| Formula | Symmetry | Theory | E_f [eV atom⁻¹] |
|---|---|---|---|
| KCu2OsBr8 | P-1 | r²SCAN+rVV10 | -0.57 |
| Rb3NaS2 (rubidium sodium sulfide) | Ibam | r²SCAN+rVV10 | -1.22 |
| TiMn2Ga4 | I4/mmm | DFT-r2SCAN | -0.27 |
| KW2O2Br6 | Immm | r²SCAN+U+rVV10 | -1.25 |